Computed values

PET-OMat-S (machine-learned potential) run on Sc3RhNi2 [P4/mmm] finished: lowest Γ-point phonon frequency excluding acoustic modes (imaginary reported as negative) = 89.19 cm⁻¹
HSE06 hybrid DFT run on SrLa₂SnO₆ [P2₁/c, no. 14], (001) face, 12.0 Å slab finished: surface energy σ = 0.9 J m-2
HISS+SOC run on TaIrCo [P6₃/mmc, no. 194], (101̄0) face, 7.3 Å slab finished: work function Φ = 3.4 eV
r2SCAN meta-GGA run on BaPt2Al2 [Cmme], Zn substituting for Al (4-fold site), 1 in 12 finished: cell length a = 6.217 Å, unit-cell parameter b = 6.472 Å, c-axis length = 10.44 Å, mean dopant–neighbour distance over the 4 closest atoms = 2.658 Å, relative change in volume per atom = -0.133 %
DFT (PBEsol) run on orthorhombic TlO₄Cl [Pnma, no. 62], (001) face, 3.7 Å slab finished: ionization energy = 7.3 eV
MS1 run on ordered ZrSe₀.₅Te₁.₅ [Pm, no. 6], 2D form, 1 layer thick finished: work function Φ = 4.9 eV
PET-OMAD-S (machine-learned potential) run on BaAu₃Si [R3m, no. 160], (112̄0) face, 10.1 Å slab (remark: doubtful: the cells may differ in a second way, such as a distortion that only some of them made, so their differences needn't come from the stated change) finished: surface energy σ = 0.8 J m-2
BEEF-vdW run on TaMoS₃Se [P3̄m1, no. 164], neutral Mo vacancy, supercell size: 36 atoms finished: density of states within about 0.4 eV of the Fermi energy = 0.388 states/eV per atom